SrCaZnIn [F-43m] by r2SCAN => first-neighbor distance r(Ca–Zn) 3.36 Å, first-neighbor distance r(Sr–In) 3.36 Å, first-neighbor distance r(Sr–Zn) 3.36 Å